DFT results

| compound | space group | case | method | result |
|---|---|---|---|---|
| FePtPd3Ni3 | P-4m2 | - | PBEsol | electronic DOS in a window of about ±0.4 eV centered on the Fermi energy 1.227 states/eV per atom; spin polarization near the Fermi level -45.85 %; maximum local spin moment 3.146 μB |
| monoclinic Ni-Au-Cu compound Ni₂AuCu₈ | C2/m, #12 | - | vdW-DF3-opt1 | electronic DOS in a window of about ±0.4 eV centered on the Fermi energy 0.511 states/eV per atom |
| monoclinic Fe-Co-Ni compound Fe₁₁CoNi₄ | C2/m, #12 | - | r²SCAN | electronic DOS in a window of about ±0.4 eV centered on the Fermi energy 0.659 states/eV per atom; spin polarization near the Fermi level -58.66 %; maximum local spin moment 2.907 μB |
| rhombohedral Y-Sc-Ni compound YSc₃Ni₄ | R-3m, #166 | neutral Sc_Ni (11-fold site), 32-atom cell | PBEsol | electronic DOS in a window of about ±0.4 eV centered on the Fermi energy 0.767 states/eV per atom |
| cubic Nb-Ir compound Nb₃Ir | Pm-3n, #223 | Pt_Ir, 25% Pt | WC | electronic DOS in a window of about ±0.4 eV centered on the Fermi energy 0.829 states/eV per atom |
| hexagonal La-Co-Zn compound La₆CoZn₂ | P-62m, #189 | Al_Zn, 1 in 6 | HSE12s | electronic DOS in a window of about ±0.4 eV centered on the Fermi energy 1.028 states/eV per atom |
| trigonal zinc vanadium oxide (ZnV₂O₄) | P3m1, #156 | neutral Vac_O (site 5 of 12), 42-atom cell | WC | electronic DOS in a window of about ±0.4 eV centered on the Fermi energy 0.586 states/eV per atom; spin polarization near the Fermi level 81.34 %; net spin magnetization integrated over the cell 23.79 μB; maximum local spin moment 1.883 μB |
| rhombohedral lanthanum gallium oxide (La₃GaO) | R-3m, #166 | - | HSE06 | electronic DOS in a window of about ±0.4 eV centered on the Fermi energy 0.507 states/eV per atom |